{"formula": "β-Si3N4", "sg": "P63/m", "case": "C on N's site, 2c (on the threefold axis) N site, neutral, 1 unpaired electron", "xc": "DFT (r2SCAN)", "on-site force constant of C along the softest direction [eV/Å²]": 8.4, "intermediate principal value of the onsite force-constant tensor Φii of the carbon atom [eV/Å²]": 36.6, "on-site force constant of C along the stiffest direction [eV/Å²]": 36.6}
{"formula": "gaseous AlF2(NH2)", "case": "name: amidodifluoroaluminium", "xc": "ωB97X-D3(BJ)", "Hirshfeld charge on Al [e]": 0.75, "Hirshfeld net atomic charge on each fluorine [e]": -0.30, "Hirshfeld charge on the NH2 ligand [e]": -0.15}
{"formula": "gas-phase fragmentation of CH2ClI⁺ to Cl⁺ and neutral CH2I", "xc": "ωB97M-V//ωB97X-D3(BJ)", "remark": "not checked against measurements", "dissociation energy at 0 K [eV]": 6.71}
{"formula": "a-InGaZnO (In:Ga:Zn = 2:1:1)", "case": "In atom (with a share of the trapped electrons; neighbours O at 2.09, 2.12, 2.19 and 2.53 Å; nearest metal In at 2.93 Å; 4.32 Å from the defect) at interstitial H (charge -1; as a hydroxyl; nearest metals Ga at 2.5 Å, Ga at 2.6 Å, In at 2.7 Å, In at 2.7 Å and In at 2.8 Å)", "xc": "HSE06 on r2SCAN geometries", "remark": "such values missed their lab check, which had only other elements; a learned potential made the glass; metals trap two of the electrons, and in HSE06 such forms are almost never as stable as charge +1; includes a lasting rearrangement of the glass", "indium-115 quadrupolar coupling C_Q [MHz]": -254, "η (EFG)": 0.56}